Relaxed structures from a DFT study of interstitial Mo in GaAl3P4 (P-43m)

They can include metastable forms and reference structures, such as a clean host or a free molecule. Learned potentials proposed many of the starting structures, and made any amorphous part.

A periodic cell (Al18Ga6MoP24, charge +1, net moment 1 μB), relaxed in HSE06:
49
Lattice="-5.4726 -5.4726 5.4726 -5.4726 5.4726 5.4726 -5.4726 0 -10.9453" pbc="T T T"
P -6.84 -1.351 -9.557
P -6.844 1.394 -6.832
Al -8.324 -2.581 -5.55
Al -8.232 2.752 -5.466
Ga -5.5 0.029 -5.438
P -9.522 -4.1 -4.096
P -6.857 -1.382 -4.089
P -9.604 1.392 -4.085
Al -10.952 -2.743 -2.762
Al -13.703 -0.001 -2.708
Al -8.208 0.033 -2.747
Al -2.714 0.045 -2.733
Al -10.99 2.735 -2.708
Al -5.386 -2.579 -2.633
P -9.518 -1.424 -1.428
P -6.868 1.394 -1.353
P -4.046 -1.276 -1.287
P -12.368 1.393 -1.31
P -9.658 4.063 -1.287
Ga -10.869 -0.151 -0.09
Al -8.179 -2.75 -0.004
Ga -16.395 -0.009 0.011
Ga -5.502 0.045 0.035
Al -8.232 2.742 0.042
P -9.573 -4.079 1.374
P -12.344 -1.368 1.401
P -6.864 -1.356 1.374
Mo -12.313 1.37 1.364
P -9.638 1.392 1.399
P -4.115 1.4 1.385
P -6.855 4.122 1.374
Al -5.502 -2.739 2.724
Al -8.251 0 2.741
Al -2.732 0.041 2.729
Al -5.496 2.751 2.744
Al -10.948 -2.723 2.757
Al -13.775 -0.128 2.837
P -4.189 -1.277 4.047
P -12.298 1.372 4.045
P -6.827 -4.089 4.137
P -9.581 -1.372 4.111
P -6.881 1.385 4.093
P -4.115 4.098 4.109
Al -8.214 -2.726 5.485
Ga -10.944 -0.008 5.462
Ga -5.526 0.045 5.494
Al -8.2 2.739 5.506
P -9.586 1.372 6.85
P -6.859 -1.357 6.859

A periodic cell (Al18Ga6MoP24), relaxed in HSE06:
49
Lattice="-5.4726 -5.4726 5.4726 -5.4726 5.4726 5.4726 -5.4726 0 -10.9453" pbc="T T T"
Al -8.192 0.017 -8.221
P -6.84 1.375 -6.836
Al -8.296 -2.66 -5.564
Al -8.209 2.75 -5.468
Ga -5.497 -0.012 -5.446
P -9.536 -4.113 -4.109
P -6.846 -1.42 -4.099
P -9.576 1.373 -4.1
P -12.298 4.105 -4.1
Al -10.94 -2.768 -2.763
Al -8.185 -0.003 -2.764
Al -2.715 0.017 -2.753
Al -5.378 -2.662 -2.654
Al -13.689 -0.005 -2.725
Al -10.963 2.714 -2.724
P -9.526 -1.422 -1.425
P -12.359 1.388 -1.367
P -6.843 1.375 -1.376
P -4.053 -1.308 -1.316
P -9.627 4.056 -1.314
Ga -10.857 -0.099 -0.098
Al -8.186 -2.771 -0.014
Ga -16.389 -0.005 -0.002
Ga -5.492 0.019 0.018
Al -8.213 2.718 0.018
P -9.576 -4.1 1.367
P -12.342 -1.367 1.394
P -6.86 -1.373 1.366
Mo -12.298 1.342 1.35
P -9.581 1.388 1.397
P -4.104 1.379 1.374
P -6.835 4.102 1.359
Al -10.947 -2.722 2.731
Al -5.487 -2.746 2.713
Al -8.232 -0.002 2.737
Al -5.48 2.736 2.739
Al -13.762 -0.088 2.82
P -6.827 -4.106 4.105
P -9.571 -1.384 4.102
P -4.16 -1.31 4.053
P -12.297 1.362 4.063
P -6.856 1.368 4.101
P -4.102 4.092 4.099
Ga -10.938 -0.007 5.447
Al -8.204 -2.742 5.47
Ga -5.498 0.02 5.491
Al -8.194 2.731 5.493
P -6.848 -1.378 6.849
P -9.577 1.358 6.837

A periodic cell (Al18Ga6MoP24, charge +4, net moment 2 μB), relaxed in HSE06:
49
Lattice="-5.4726 -5.4726 5.4726 -5.4726 5.4726 5.4726 -5.4726 0 -10.9453" pbc="T T T"
P -6.818 -1.362 -9.545
P -6.84 1.367 -6.825
Al -8.384 -2.548 -5.588
Ga -5.468 0.027 -5.463
Al -8.248 2.743 -5.498
P -9.466 -4.127 -4.109
P -12.299 -1.356 -4.097
P -6.835 -1.432 -4.108
P -9.59 1.365 -4.108
P -4.107 1.368 -4.096
Al -10.976 -2.766 -2.766
Al -8.199 0.035 -2.764
Al -2.686 0.052 -2.732
Al -10.962 2.717 -2.739
Al -5.356 -2.535 -2.557
P -9.464 -1.483 -1.492
P -6.854 1.367 -1.372
P -3.993 -1.261 -1.264
P -12.357 1.347 -1.286
P -9.665 4.008 -1.271
Ga -10.814 -0.227 -0.179
Al -8.19 -2.772 0.011
Ga -5.485 0.045 0.038
Al -8.194 2.728 0.028
P -6.861 -1.367 1.335
Mo -12.265 1.343 1.331
P -12.314 -1.332 1.367
P -9.675 1.344 1.381
P -4.1 1.404 1.371
P -6.859 4.124 1.361
Al -5.506 -2.749 2.702
Al -2.723 0.043 2.703
Al -5.499 2.735 2.714
Al -10.921 -2.73 2.772
Al -8.223 -0.053 2.756
Al -13.81 -0.162 2.886
P -4.198 -1.267 3.995
P -12.276 1.349 4.012
P -6.801 -4.082 4.141
P -9.559 -1.397 4.112
P -6.884 1.387 4.064
P -4.12 4.077 4.09
Ga -5.469 5.417 5.438
Al -8.189 -2.737 5.491
Ga -10.887 -0.056 5.479
Ga -5.526 0.039 5.46
Al -8.171 2.721 5.506
P -9.576 1.377 6.839
Al -8.259 -0.047 8.202

A periodic cell (Al18Ga6MoP24, charge +6), relaxed in HSE06:
49
Lattice="-5.4726 -5.4726 5.4726 -5.4726 5.4726 5.4726 -5.4726 0 -10.9453" pbc="T T T"
P -6.874 -1.354 -9.533
P -6.942 1.345 -6.808
Al -8.238 -2.73 -5.698
Ga -5.311 0.203 -5.645
Al -8.276 2.756 -5.465
P -6.896 -1.394 -4.059
P -9.633 1.382 -4.134
P -9.543 -4.053 -4.043
P -4.149 1.351 -4.02
Al -10.959 2.756 -2.774
Al -11.204 -2.728 -2.738
Mo -8.223 -2.705 -2.725
Al -2.72 0.007 -2.692
Al -8.227 0.246 -2.722
Al -5.485 2.757 -2.673
P -6.909 -4.051 -1.401
P -9.556 -1.401 -1.385
P -12.302 1.353 -1.431
P -4.089 -1.33 -1.317
P -6.813 1.38 -1.316
P -9.617 4.05 -1.327
Ga -5.456 0.015 0.037
Al -8.169 2.755 0.016
Ga -11.13 0.201 0.19
Al -8.208 -2.728 0.25
P -12.298 -1.425 1.351
P -6.811 -1.326 1.407
P -9.502 1.347 1.362
P -4.134 1.4 1.379
P -6.88 4.121 1.4
Al -5.486 -2.741 2.746
Al -13.693 -0.207 2.746
Al -2.804 0.01 2.699
Al -5.491 2.733 2.747
Al -8.167 0.01 2.796
Al -10.718 2.742 2.758
P -6.864 -4.046 4.116
P -9.564 -1.357 4.087
P -4.16 -1.329 4.087
P -6.842 1.4 4.121
Ga -5.7 5.282 5.273
Al -8.249 -2.743 5.495
Ga -5.515 0.015 5.456
Al -8.195 2.734 5.478
Ga -10.741 -0.193 5.695
P -6.885 -1.328 6.809
P -9.578 1.424 6.853
Al -8.252 0.004 8.187
P -9.568 -1.356 9.565

A periodic cell (Al18Ga6MoP24, charge +5, net moment 1 μB), relaxed in HSE06:
49
Lattice="-5.4726 -5.4726 5.4726 -5.4726 5.4726 5.4726 -5.4726 0 -10.9453" pbc="T T T"
P -6.858 -1.368 -9.547
P -6.922 1.344 -6.824
Al -8.232 -2.74 -5.674
Ga -5.335 0.163 -5.627
Al -8.256 2.741 -5.472
P -9.566 -4.071 -4.071
P -6.852 -1.399 -4.088
P -9.614 1.366 -4.136
P -4.126 1.343 -4.044
Al -10.951 2.738 -2.778
Al -11.161 -2.735 -2.75
Mo -8.198 -2.724 -2.732
Al -2.706 -0.007 -2.707
Al -8.21 0.204 -2.73
Al -5.472 2.74 -2.697
P -6.868 -4.08 -1.396
P -9.569 -1.401 -1.383
P -12.303 1.347 -1.433
P -4.067 -1.35 -1.332
P -6.804 1.371 -1.332
P -9.606 4.049 -1.346
Ga -5.444 -0.005 0.019
Al -8.167 2.742 0.001
Ga -11.086 0.154 0.135
Al -8.205 -2.723 0.207
P -12.289 -1.424 1.345
P -9.5 1.335 1.348
P -6.801 -1.346 1.395
P -4.119 1.381 1.367
P -6.862 4.105 1.382
Al -5.474 -2.751 2.738
Al -13.689 -0.192 2.729
Al -2.784 -0.002 2.697
Al -10.727 2.744 2.733
Al -5.476 2.722 2.734
Al -8.161 -0.003 2.775
P -6.851 -4.065 4.108
P -9.56 -1.37 4.074
P -4.142 -1.346 4.077
P -6.828 1.381 4.106
Ga -5.649 5.306 5.302
Al -8.239 -2.75 5.481
Ga -5.502 -0.006 5.45
Al -8.178 2.721 5.467
Ga -10.765 -0.166 5.644
P -6.88 -1.345 6.803
P -9.568 1.41 6.841
Al -8.242 -0.01 8.178
P -9.56 -1.373 9.56

A periodic cell (Al18Ga6MoP24, charge +3, net moment 3 μB), relaxed in DD-RSH-CAM:
49
Lattice="-5.4726 -5.4726 5.4726 -5.4726 5.4726 5.4726 -5.4726 0 -10.9453" pbc="T T T"
P -6.819 -1.365 -9.541
P -6.843 1.373 -6.822
Al -8.383 -2.582 -5.626
Ga -5.482 0.011 -5.453
Al -8.238 2.752 -5.49
P -9.497 -4.124 -4.109
P -6.847 -1.455 -4.099
P -12.305 -1.364 -4.09
P -9.574 1.369 -4.102
P -4.106 1.371 -4.098
Al -10.964 -2.769 -2.762
Al -8.196 0.015 -2.763
Al -2.69 0.044 -2.738
Al -10.961 2.707 -2.736
Al -5.307 -2.582 -2.576
P -9.477 -1.477 -1.481
P -6.85 1.373 -1.391
P -4.003 -1.263 -1.271
P -12.36 1.359 -1.31
P -9.664 4.001 -1.272
Ga -10.793 -0.176 -0.169
Al -8.19 -2.773 -0.001
Ga -5.485 0.046 0.034
Al -8.192 2.712 0.019
P -6.871 -1.367 1.339
P -12.325 -1.318 1.378
Mo -12.304 1.358 1.358
P -9.638 1.358 1.386
P -4.099 1.405 1.373
P -6.859 4.11 1.361
Al -5.506 -2.743 2.697
Al -2.723 0.045 2.706
Al -5.494 2.734 2.722
Al -10.923 -2.721 2.757
Al -8.224 -0.037 2.757
Al -13.825 -0.154 2.895
P -4.2 -1.264 3.998
P -12.281 1.351 4.027
P -6.806 -4.087 4.124
P -9.55 -1.402 4.108
P -6.885 1.39 4.075
P -4.116 4.072 4.085
Ga -5.458 5.426 5.441
Al -8.187 -2.741 5.485
Ga -10.893 -0.05 5.47
Ga -5.526 0.045 5.47
Al -8.176 2.732 5.509
P -9.573 1.375 6.842
Al -8.252 -0.039 8.209

A periodic cell (Al18Ga6MoP24, charge +2, net moment 2 μB), relaxed in DD-RSH-CAM:
49
Lattice="-5.4726 -5.4726 5.4726 -5.4726 5.4726 5.4726 -5.4726 0 -10.9453" pbc="T T T"
P -6.824 -1.35 -9.542
P -6.846 1.383 -6.826
Al -8.371 -2.575 -5.617
Al -8.24 2.747 -5.482
Ga -5.499 0.007 -5.443
P -9.507 -4.087 -4.109
P -12.32 -1.354 -4.08
P -6.858 -1.444 -4.09
P -9.588 1.38 -4.09
P -4.118 1.379 -4.087
Al -10.959 -2.752 -2.754
Al -8.203 0.016 -2.751
Al -2.706 0.055 -2.728
Al -10.966 2.732 -2.716
Al -5.471 2.747 -2.7
Al -5.353 -2.577 -2.556
P -9.511 -1.438 -1.443
P -6.872 1.383 -1.363
P -4.026 -1.25 -1.264
P -12.37 1.397 -1.311
P -9.644 4.057 -1.296
Ga -10.869 -0.17 -0.117
Al -8.206 -2.752 0.012
Ga -16.399 -0.014 -0.009
Al -8.228 2.735 0.031
Ga -5.504 0.057 0.05
P -12.341 -1.368 1.394
P -6.89 -1.349 1.366
Mo -12.309 1.374 1.369
P -9.66 1.396 1.406
P -4.111 1.419 1.385
P -6.872 4.117 1.377
Al -5.516 -2.724 2.714
Al -2.728 0.054 2.712
Al -5.5 2.754 2.74
Al -8.255 -0.003 2.759
Al -13.76 -0.123 2.856
P -4.204 -1.25 4.015
P -6.821 -4.073 4.133
P -9.576 -1.379 4.116
P -12.291 1.385 4.066
P -6.896 1.404 4.089
P -4.116 4.093 4.101
Al -8.205 -2.72 5.49
Ga -10.927 -0.023 5.481
Ga -5.536 0.056 5.485
Al -8.193 2.75 5.518
P -9.585 1.388 6.857
Al -8.243 -0.01 8.229

A periodic cell (Al18Ga6MoP24, charge +1, net moment 1 μB), relaxed in DD-RSH-CAM:
49
Lattice="-5.4726 -5.4726 5.4726 -5.4726 5.4726 5.4726 -5.4726 0 -10.9453" pbc="T T T"
P -6.846 -1.359 -9.546
P -6.851 1.394 -6.832
Al -8.318 -2.585 -5.545
Al -8.237 2.754 -5.468
Ga -10.927 5.459 -5.459
Ga -5.495 0.027 -5.442
P -9.526 -4.098 -4.095
P -12.327 -1.354 -4.084
P -6.859 -1.378 -4.086
P -9.603 1.392 -4.083
Al -10.954 -2.745 -2.76
Al -13.706 -0.005 -2.708
Al -8.209 0.032 -2.746
Al -2.713 0.046 -2.726
Al -10.985 2.735 -2.703
Al -5.39 -2.583 -2.636
P -9.521 -1.424 -1.434
P -6.868 1.395 -1.357
P -4.05 -1.282 -1.296
P -12.368 1.388 -1.313
P -9.644 4.064 -1.295
Ga -10.869 -0.149 -0.089
Al -8.189 -2.75 -0.007
Ga -5.5 0.044 0.036
Al -8.23 2.741 0.04
P -9.573 -4.08 1.382
P -12.345 -1.368 1.398
P -6.871 -1.361 1.369
Mo -12.315 1.374 1.369
P -9.634 1.39 1.399
P -4.111 1.409 1.384
P -6.861 4.12 1.38
Al -5.5 -2.73 2.723
Al -8.251 -0.005 2.741
Al -2.736 0.043 2.728
Al -5.498 2.75 2.744
Al -10.947 -2.718 2.758
Al -13.77 -0.121 2.832
P -4.176 -1.285 4.049
P -6.821 -4.082 4.132
P -9.572 -1.379 4.113
P -12.301 1.376 4.051
P -6.892 1.393 4.091
P -4.118 4.095 4.105
Al -8.205 -2.725 5.487
Ga -10.941 -0.014 5.463
Ga -5.524 0.046 5.485
Al -8.206 2.745 5.507
P -9.586 1.377 6.853

A periodic cell (Al18Ga6MoP24), relaxed in DD-RSH-CAM:
49
Lattice="-5.4726 -5.4726 5.4726 -5.4726 5.4726 5.4726 -5.4726 0 -10.9453" pbc="T T T"
Al -8.192 0.016 -8.222
P -6.843 1.377 -6.839
Al -8.296 -2.66 -5.561
Al -8.207 2.751 -5.468
Ga -5.496 -0.012 -5.447
P -9.535 -4.11 -4.106
P -6.848 -1.421 -4.097
P -9.572 1.376 -4.098
P -12.3 4.1 -4.097
Al -10.94 -2.768 -2.763
Al -8.184 -0.004 -2.764
Al -2.714 0.017 -2.754
Al -5.38 -2.661 -2.654
Al -13.686 -0.004 -2.723
Al -10.964 2.711 -2.723
P -9.522 -1.426 -1.429
P -12.36 1.389 -1.362
P -6.845 1.379 -1.381
P -4.05 -1.311 -1.319
P -9.624 4.052 -1.317
Ga -10.856 -0.1 -0.098
Al -8.186 -2.771 -0.014
Ga -16.39 -0.005 -0.001
Ga -5.493 0.019 0.017
Al -8.214 2.715 0.018
P -9.573 -4.098 1.369
P -12.343 -1.364 1.395
P -6.863 -1.376 1.368
Mo -12.303 1.347 1.356
P -9.584 1.389 1.398
P -4.102 1.381 1.376
P -6.838 4.098 1.361
Al -10.947 -2.72 2.728
Al -5.487 -2.746 2.712
Al -8.234 -0.002 2.735
Al -5.48 2.736 2.739
Al -13.762 -0.085 2.821
P -6.829 -4.104 4.103
P -9.568 -1.386 4.099
P -4.158 -1.313 4.05
P -12.3 1.364 4.061
P -6.86 1.369 4.097
P -4.099 4.09 4.096
Ga -10.938 -0.007 5.448
Al -8.204 -2.743 5.469
Ga -5.497 0.02 5.491
Al -8.194 2.73 5.493
P -9.573 1.36 6.841
P -6.85 -1.381 6.851

A periodic cell (Al18Ga6MoP24, charge +4, net moment 2 μB), relaxed in DD-RSH-CAM:
49
Lattice="-5.4726 -5.4726 5.4726 -5.4726 5.4726 5.4726 -5.4726 0 -10.9453" pbc="T T T"
P -6.82 -1.368 -9.54
P -6.843 1.369 -6.827
Al -8.383 -2.553 -5.598
Ga -5.47 0.024 -5.461
Al -8.244 2.745 -5.495
P -9.465 -4.127 -4.108
P -12.302 -1.358 -4.095
P -6.839 -1.439 -4.103
P -9.584 1.367 -4.106
P -4.107 1.373 -4.093
Al -10.978 -2.767 -2.768
Al -8.198 0.033 -2.765
Al -2.686 0.055 -2.736
Al -10.961 2.711 -2.737
Al -5.35 -2.537 -2.554
P -9.457 -1.493 -1.501
P -6.857 1.373 -1.378
P -3.984 -1.257 -1.263
P -12.361 1.349 -1.293
P -9.665 4.001 -1.272
Ga -10.811 -0.223 -0.186
Al -8.189 -2.773 0.009
Ga -5.49 0.047 0.039
Al -8.197 2.726 0.03
P -6.866 -1.37 1.34
Mo -12.272 1.345 1.337
P -12.317 -1.33 1.37
P -9.669 1.349 1.386
P -4.093 1.409 1.375
P -6.861 4.122 1.363
Al -5.506 -2.748 2.702
Al -2.724 0.041 2.705
Al -5.503 2.735 2.712
Al -10.922 -2.725 2.77
Al -8.228 -0.049 2.756
Al -13.812 -0.163 2.893
P -4.198 -1.269 3.992
P -12.276 1.351 4.015
P -6.803 -4.08 4.137
P -9.555 -1.401 4.11
P -6.888 1.392 4.062
P -4.114 4.071 4.085
Ga -5.471 5.414 5.438
Al -8.187 -2.736 5.488
Ga -10.886 -0.053 5.477
Ga -5.525 0.041 5.459
Al -8.173 2.72 5.507
P -9.573 1.38 6.844
Al -8.256 -0.044 8.203

A periodic cell (Al18Ga6MoP24, charge +6), relaxed in DD-RSH-CAM with forces of up to 0.13 eV/Å left:
49
Lattice="-5.4726 -5.4726 5.4726 -5.4726 5.4726 5.4726 -5.4726 0 -10.9453" pbc="T T T"
P -6.876 -1.355 -9.529
P -6.948 1.346 -6.809
Al -8.238 -2.732 -5.697
Ga -5.313 0.201 -5.644
Al -8.276 2.756 -5.464
P -6.897 -1.397 -4.058
P -9.631 1.384 -4.132
P -9.542 -4.052 -4.042
P -4.148 1.352 -4.015
Al -10.958 2.757 -2.774
Al -11.204 -2.73 -2.737
Mo -8.224 -2.706 -2.724
Al -2.719 0.008 -2.691
Al -8.227 0.244 -2.722
Al -5.486 2.757 -2.673
P -6.91 -4.05 -1.402
P -9.555 -1.402 -1.386
P -12.303 1.354 -1.436
P -4.085 -1.332 -1.319
P -6.815 1.382 -1.317
P -9.615 4.046 -1.329
Ga -5.455 0.014 0.037
Al -8.168 2.755 0.015
Ga -11.128 0.199 0.188
Al -8.209 -2.73 0.25
P -12.3 -1.429 1.353
P -6.813 -1.329 1.409
P -9.496 1.348 1.363
P -4.131 1.404 1.383
P -6.884 4.12 1.403
Al -5.486 -2.741 2.746
Al -13.693 -0.208 2.746
Al -2.804 0.01 2.7
Al -5.491 2.735 2.747
Al -8.166 0.01 2.795
Al -10.717 2.741 2.757
P -6.866 -4.042 4.115
P -9.562 -1.359 4.082
P -4.158 -1.331 4.084
P -6.845 1.403 4.117
Ga -5.697 5.284 5.275
Al -8.25 -2.742 5.494
Ga -5.516 0.014 5.455
Al -8.193 2.735 5.479
Ga -10.742 -0.19 5.692
P -6.888 -1.33 6.811
P -9.576 1.429 6.855
Al -8.252 0.005 8.186
P -9.564 -1.357 9.563

A periodic cell (Al18Ga6MoP24, charge +5, net moment 1 μB), relaxed in DD-RSH-CAM:
49
Lattice="-5.4726 -5.4726 5.4726 -5.4726 5.4726 5.4726 -5.4726 0 -10.9453" pbc="T T T"
P -6.861 -1.369 -9.543
P -6.929 1.345 -6.825
Al -8.23 -2.741 -5.675
Ga -5.336 0.163 -5.626
Al -8.257 2.741 -5.47
P -9.566 -4.069 -4.069
P -6.852 -1.401 -4.087
P -9.613 1.368 -4.134
P -4.125 1.344 -4.038
Al -10.95 2.738 -2.778
Al -11.164 -2.735 -2.748
Mo -8.199 -2.725 -2.732
Al -2.705 -0.006 -2.706
Al -8.21 0.201 -2.731
Al -5.472 2.74 -2.696
P -6.866 -4.077 -1.396
P -9.57 -1.403 -1.384
P -12.304 1.348 -1.438
P -4.062 -1.352 -1.334
P -6.806 1.372 -1.335
P -9.604 4.046 -1.348
Ga -5.443 -0.006 0.019
Al -8.166 2.742 0
Ga -11.085 0.154 0.135
Al -8.206 -2.725 0.208
P -12.291 -1.427 1.348
P -9.493 1.337 1.349
P -6.803 -1.349 1.398
P -4.117 1.384 1.37
P -6.866 4.103 1.385
Al -5.474 -2.752 2.737
Al -13.688 -0.191 2.73
Al -2.785 -0.002 2.697
Al -10.725 2.743 2.733
Al -5.476 2.723 2.734
Al -8.161 -0.003 2.775
P -6.853 -4.06 4.106
P -9.557 -1.372 4.07
P -4.14 -1.349 4.074
P -6.83 1.384 4.103
Ga -5.647 5.307 5.303
Ga -5.503 -0.006 5.45
Al -8.241 -2.75 5.48
Al -8.176 2.722 5.468
Ga -10.766 -0.165 5.643
P -6.885 -1.348 6.804
P -9.567 1.414 6.843
Al -8.243 -0.009 8.177
P -9.556 -1.375 9.557
